DFT results

an O vacancy holding two H in amorphous In-Ga-Zn oxide (In:Ga:Zn = 3:1:1), mean over sites by HISS (remark: a learned potential made the glass; not checked against measurements) => (+2/0) CTL below the CBM -0.50 eV, +2/0 defect level depth below the conduction band edge (positive = below E_C), after any hop to a lower-energy site in each charge state -0.40 eV
uncovered (110) face of tungsten, C atom (in C2H5; bonded to 3 H and C, and to W of the surface; one of 2 alike) of reacted AlEt3 (split into C2H5Al (on W) and 2 × C2H5 (on W)), coverage = 0.88/nm2 by r²SCAN ΔSCF on r²SCAN+rVV10 geometries (remark: its lab check passed, but had no case like this; other products may be lower) => C 1s XPS peak position on a Fermi-referenced binding-energy scale calibrated with one measured line 285.34 eV
MoO2I2* + Si* → MoO2I* + SiI* step on the (321) surface of Mo by harmonic transition-state theory on RPBE//rev-vdW-DF2 (remark: no saddle, and the path may rise further) => log10 of the forward rate coefficient in s⁻¹ per surface site at 200 °C, for unit coverages of the reactants -4.9, log10 of the forward rate coefficient in s⁻¹ per surface site at 300 °C, for unit coverages of the reactants -1.7, log10 of the forward rate coefficient in s⁻¹ per surface site at 400 °C, for unit coverages of the reactants 0.6
amorphous In-Zn-O with In:Zn = 2:1, O atom (bonded to 3 In and 1 Zn; 2.73 Å from the defect) at an O vacancy (charge +2; the missing O was bonded to 3 In; nearest metals In at 2.1 Å, In at 2.6 Å, In at 3.4 Å, In at 3.5 Å and In at 3.5 Å) by r2SCAN (remark: such values missed their lab check; a learned potential made the glass) => electric quadrupole coupling constant C_Q of the O-17 nucleus -2.96 MHz, η_Q 0.57
amorphous SiOCN network in which 11% of the atoms are hydrogen (simulation cell Si40O40N18C10H14), reaction Si-C + HF → Si-F + H-C of one molecule with one Si-C bond, at one 1.86 Å bond picked as typical, with the attacked Si bonded to 2 O, 1 N and 1 C, and the leaving C to 2 H and 2 Si at angles of 109°, 110° and 112° to the bond, at the transition state by r²SCAN+rVV10 (remark: the glass is a bond-switching model) => Bader effective charge of the Si being attacked 3.16 e, AIM charge on the departing carbon atom -1.40 e, Bader charge of the fluorine from the molecule -0.79 e, atoms-in-molecules (AIM) net charge of the transferred hydrogen 0.49 e
reduced-density amorphous InGaZnO4 (ρ = 5.24 g cm⁻³), O atom (bonded to 1 In and 2 Ga; 2.96 Å from the defect) at interstitial H (charge -1; as a hydroxyl; nearest metals Zn at 2.5 Å, Ga at 2.7 Å, In at 2.9 Å, Ga at 3.3 Å and Ga at 3.6 Å) by HSE06 on r²SCAN geometries (remark: such values missed their lab check; a learned potential made the glass; metals trap two of the electrons, and in HSE06 such forms are almost never as stable as charge +1; includes a lasting rearrangement of the glass) => electric quadrupole coupling constant C_Q of the O-17 nucleus 6.07 MHz
rutile-type TiO2 with 5 Sn substituted for Ti per 8 formula units, 1 SQS, σ_ij = 0, SG Imm2, ideal rutile axes, a ≤ b by PBEsol on r²SCAN+rVV10 geometries (remark: not checked against measurements) => avg. Sn Born effective charge (BEC, aa component) 4.38 e, mean Born effective charge Z*_bb of Sn 4.38 e, mean cc component of the Born effective charge tensor of Sn 4.85 e, avg. Ti Born effective charge (BEC, aa component) 5.52 e, mean Born effective charge Z*_bb of Ti 5.52 e, mean cc component of the Born effective charge tensor of Ti 6.77 e
Si0.5Ge0.5(100), with OH on each dimer's Si and H on its Ge, on alternate sides of the row, after replacing 3.3 OH per nm² by Cl, reaction OH(surface) + HCl(g) → Cl(surface) + H2O(g), 1.23 nm^2 surface supercell by HSE06//r²SCAN+rVV10 (remark: r2SCAN+rVV10 missed its lab check on metals; one random arrangement of the alloy) => mean ΔE_rxn from zero up to this coverage -0.23 eV, ΔE_r averaged over the coverage interval starting at 2.4 nm⁻² and ending at this coverage -0.21 eV
the gas-phase dissociative electron attachment e⁻ + InMe3(NMe3) → InMe2(NMe3) + CH3⁻ by ωB97M-V//ωB97X-D3(BJ) (remark: not checked against measurements) => thermochemical threshold at 0 K 2.84 eV
gas-phase ligand-exchange intermediate (reactants Ga(CH3)3 + AlCl3, products Ga(CH3)2Cl + Al(CH3)Cl2), 2S+1 = 1, both reactant-side and product-side bonds present by ωB97X-D3(BJ) => Ga–C distance (bond broken in the reaction) 2.24 Å, Mayer bond order of the reaction's scissile Ga–C bond 0.45, Al–Cl distance (bond broken in the reaction) 2.22 Å, Mayer bond order of the reaction's scissile Al–Cl bond 0.79, gallium–chlorine distance for the bond that the reaction forms 2.41 Å, Mayer bond order (MBO) of the Ga–Cl bond created during the reaction 0.44
SiHF_ad → SiH_ad + F_ad on RhSi(011) (MnP-type, Si-terminated, axes b < a < c) by harmonic transition-state theory on rev-vdW-DF2 (remark: this method missed its lab check on barriers) => log10 of the forward rate constant in s⁻¹ at 200 °C 7.7, log10 of the forward rate constant in s⁻¹ at 300 °C 8.5, log10 of the forward rate constant in s⁻¹ at 400 °C 9.1, log10 of the site-normalized backward rate constant in s⁻¹ at unit coverages, 300 °C 8.3
an O vacancy near the interface of Al2O3 on Si(001), 1.4 Å into the amorphous Al2O3 from interface 1, the upper (001) face of Si against Al2O3, total charge +1, reaction: H in the O vacancy → the vacancy + H on a nearby anion by HISS (remark: one path at one site in one model; not checked against measurements) => forward activation energy 2.65 eV, activation energy of the reverse reaction 0.04 eV, energy of the final state relative to the initial state 2.61 eV
a stack of MoS2, WS2 and MoS2 (bottom to top) in AbA BcB CaC stacking, sites lettered from the bottom, anions in capitals, strained to a common lattice by r²SCAN+rVV10 (remark: not checked against measurements) => zone-center VBM energy with the top-side vacuum level set to zero -5.532 eV, layer 1 character of the valence-band maximum (bottom layer = 1) 14 %, layer 2 character of the valence-band maximum (bottom layer = 1) 64 %, layer 3 character of the valence-band maximum (bottom layer = 1) 22 %, conduction band edge at K with respect to the vacuum level above the slab -4.495 eV, fraction of the CBM state localized on layer 1 from the bottom 100 %
PtCd (space group P4/mmm, No. 123) by r2SCAN => unit cell dimension a 2.9768 Å, c-axis lattice parameter 3.8414 Å
amorphous In-Ga oxide (In:Ga = 2:1), In atom (bonded to 6 O at 2.14 to 2.35 Å), defect-free, quenched sample 2 by LAK on r²SCAN geometries (remark: such values missed their lab check, which had only other elements; a learned potential made the glass) => nuclear quadrupole interaction constant C_Q(¹¹⁵In) 238 MHz
Al(CH3)3I* → Al(CH3)2I* + CH3* on Al-terminated Al3Ti(110) by harmonic transition-state theory on optB88-vdW//rev-vdW-DF2 (remark: the same calculation in rev-vdW-DF2 missed its lab check on barriers; only an estimate, as no saddle converged) => log10 of the forward rate constant in s⁻¹ at 200 °C 9.3, log10 of the forward rate constant in s⁻¹ at 300 °C 10.0, log10 of the forward rate constant in s⁻¹ at 400 °C 10.4